Within PBEsol, a (100)-oriented orthorhombic Nb2WRuN3 surface (space group Imm2, #44) (4.2-Å-thick slab) is found to have a mean distance to the nearest neighbour of 2.049 Å, a distance between the film's outermost nuclei of 2.464 Å and a shortest distance between two atoms of 1.978 Å.
A (110) film of MgSiN2 (about 10 Å thick (on the ordered crystal's own axes), with Hg for the outermost Mg) was studied in r²SCAN, where its electron affinity equals 3.31 eV.
Within PBEsol, a (110)-oriented thortveitite-type Mg2As2O7 surface (space group C2/m, #12) (15.5-Å-thick slab) is found to have an ionization potential of 7.61 eV.
A two-dimensional (2D) nanosheet of GeBiSbTe4 was studied in PBE, where its computed band gap equals 0.86 eV.
a (11-20)-oriented rhombohedral ScInN2 surface (space group R-3m, #166) (9.9-Å-thick slab) was studied in PBEsol, where its computed band gap equals 0.38 eV.
a (001)-oriented orthorhombic Lu2In3N5 surface (space group Immm, #71) (8.3-Å-thick slab) was studied in PET-OMat-S+D3(BJ) (machine-learned potential), where its surface energy equals 2.27 J/m².
a (0001)-oriented hexagonal-diamond Ge surface (space group P63/mmc, #194) (H-terminated 13.4 Å slab) was studied in HSE06, where its ionization potential equals 4.63 eV.
Within PBE, TiCrC2 (space group R-3m) (remark: doubtful) is found to have a volume of 9.2 Å³ per atom.
The (100) surface of Sc5InN6 (space group C2/m) (4.8 Å film) was studied in PET-MAD-S 1.6 (machine-learned potential), where its surface energy equals 3.29 J/m².
Al2InGaO6 (space group R3) was studied in PBEsol, where its density equals 5.720 g/cm³, its mean distance to the nearest neighbour equals 1.911 Å, its lattice constant a equals 5.022 Å, its lattice constant c equals 13.34 Å, its mean distance from In to its 6 nearest neighbours equals 2.180 Å and its mean distance from Al to its 6 nearest neighbours equals 1.935 Å.
Within SevenNet-0 (machine-learned potential), tetragonal Al2SbP (space group P-4m2, #115) is found to have an energy of mixing from AlP and AlSb in the F-43m structure of 68.59 meV/atom.
trigonal Pb2SnBr2I4 (space group P3m1, #156) was studied in HSE06@PBE, where its computed widest gap near the Fermi level equals 2.679 eV and its computed gap between filled and empty levels equals 2.679 eV.
monoclinic YTaO4 (space group P21, #4) was studied in RPBE, where its mean electron effective mass equals 1.55 electron masses.
rhombohedral Al5N2P2As (space group R3m, #160) was studied in SevenNet-0 (machine-learned potential), where its bulk modulus equals 94 GPa.
Within LAK, a neutral Si vacancy (site 3 of 5) in Si5C (space group C2/m) (24-atom cell, C-rich) (remark: doubtful: it includes the strain energy of another functional's geometry) is found to have a formation energy of 3.55 eV.
Within PBE+D3(BJ), a neutral S vacancy (VS) (site 2 of 3) in trigonal Sn2S3Te (space group P3m1, #156) (pure-element reservoirs, 24-atom supercell) is found to have a formation energy of 1.78 eV.
Within r²SCAN, cubic Al3BP4 (space group P-43m, #215) is found to have a highest zone-centre vibration of the computed cell of 573.1 cm⁻¹ and an energy of mixing from BP and AlP in the F-43m structure of 171.8 meV/atom.
a (001)-oriented orthorhombic Ti3Sn surface (4.7-Å-thick slab) was studied in PW91, where its work function equals 3.89 eV.
Within r2SCAN+D3(BJ), a neutral S vacancy (site 1 of 4) in TaMo3S8 (space group Pmm2) (24-atom cell) is found to have a density of states within about 0.4 eV of the Fermi level of 0.288 states/eV per atom.
Within PBEsol, a (100)-oriented marcasite-type RuAs2 surface (5.4-Å-thick slab) is found to have a mean distance to the nearest neighbour of 2.355 Å, a distance between the film's outermost nuclei of 4.516 Å and a shortest distance between two atoms of 2.342 Å.
Within r2SCAN+rVV10, Pt3SeS5 (space group P3m1) is found to have a density of states within about 0.4 eV of the Fermi level of 0.116 states/eV per atom.
cubic Be3Mn (space group Pm-3m, #221) was studied in PBEsol, where its density of states within about 0.2 eV of the Fermi level equals 0.473 states/eV per atom, its mean Fermi velocity equals 3.185 10⁵ m/s, its spin polarisation near the Fermi level equals 48.97 % and its largest spin moment on one atom equals 0.977 μB.
monoclinic GaAlAs2 (space group Cm, #8) was studied in HSE06@PBE, where its computed band gap equals 1.68 eV.
a (10-10)-oriented rhombohedral HfZrC2 surface (space group R-3m, #166) (4.7-Å-thick slab) was studied in MACE-MPA-0 (machine-learned potential), where its surface energy equals 3.57 J/m².
Zn3S2Se (space group P3m1) was studied in HSEsol, where its computed band gap equals 2.67 eV.
Within rev-vdW-DF2, neutral antisite Se on the W sublattice (SeW) (site 1 of 3) in hexagonal W2SSe3 (space group P-6m2, #187) (36-site supercell) is found to have a computed gap between filled and empty levels of 0.000 eV.
Within PBE, a two-dimensional (2D) nanosheet of Ge2TeSe is found to have a formation energy of -0.12 eV per atom.
PtNi2 (space group Immm) was studied in r²SCAN (remark: doubtful: it includes the strain energy of another functional's geometry), where its formation energy equals -0.08 eV per atom.
Br substituting for Se in a sheet of NbSSe (8.33% Br) was studied in PBEsol, where its density of states within about 0.4 eV of the Fermi level equals 0.611 states/eV per atom.
cubic SrCaCd2 (space group Fm-3m, #225) was studied in LDA, where its density of states within about 0.4 eV of the Fermi level equals 0.737 states/eV per atom.
triclinic Fe2SbAsS2 (space group P-1, #2) was studied in PBEsol (remark: doubtful), where its hole mass (harmonic mean over directions) equals 1.369 m_e.
Cl substituting for S in a sheet of HfSnS2Se2 (25% Cl) was studied in LDA (remark: doubtful), where its work function equals 5.44 eV.